Within DFT (PBEsol), a sheet of Si3H (with Br for the outermost H) is found to have a valence band maximum below the vacuum level of 5.35 eV.
Within DFT (PBE), a (1 0 0) slab of tetragonal HfO$_{2}$ (7.0 Å slab) is found to have an electron affinity (EA) of 1.80 eV. Measurements on HfO2 (phase not stated) find an electron affinity of 2.5 eV.
A (1 0 0) slab of rutile GeO$_{2}$ (space group P4$_{2}$/mnm) (11.1 Å slab) was studied in DFT (PBEsol), where its electron affinity (EA) equals 6.40 eV.
Within DFT (PBE), In$_{5}$GaAs$_{2}$N$_{4}$ (space group Cm) is found to have a crystal density of 6.208 g/cc, a mean nearest-neighbour distance of 2.193 Å, a unit cell dimension a of 6.576 Å, a unit-cell edge length b of 11.19 Å, a lattice parameter c of 6.576 Å and a β angle of the conventional unit cell of 110.0 °.
A (0 1 0) slab of TiSi (space group Cmmm) (16.4 Å slab) was studied in DFT (PBEsol), where its γ$_{surf}$ equals 1.40 J m⁻².
Within PBE+D3(BJ), a 2D sheet of BiSbSTe$_{2}$ (space group R3m) (thickness 1 layer) is found to have a mean nearest-neighbour distance of 2.921 Å, an out-of-plane distance between the outermost atoms of 7.248 Å and a unit cell dimension a of 4.161 Å.
A (0 0 1) slab of orthorhombic InS (7.9 Å slab) was studied in DFT (PBEsol), where its valence band maximum below the vacuum level equals 5.56 eV.
Within MACE-MPA-0 (machine-learned potential), Li$_{3}$Al$_{2}$GaO$_{6}$ (space group P31m) is found to have a V/N of 10.6 Å^3/atom.
Within PBE+D3(BJ), SbI$_{3}$F$_{8}$ (space group P$\bar{1}$) (remark: doubtful) is found to have a directional harmonic mean hole mass ⟨1/m$_{h}$*⟩⁻¹ of 3.640 m₀.
Within rev-vdW-DF2, neutral antisite molybdenum on the tellurium sublattice (next to 3 W) in ordered W$_{0.5}$Mo$_{0.5}$Te$_{2}$ (space group P$\bar{6}$m2) (24-site supercell) is found to have a mean outward displacement of first-shell atoms from the defect site of -0.284 Å and a largest displacement magnitude among host-lattice atoms of 0.301 Å.
A (1 0 1) slab of HfWO$_{4}$ (space group P4/mmm) (5.7 Å slab) was studied in PET-OMat-S (machine-learned potential), where its γ$_{surf}$ equals 1.02 J m⁻².
The (100) surface of Bi2O2S (space group I4/mmm) (5.7 Å film) was studied in HSE03, where its work function Φ equals 4.69 eV.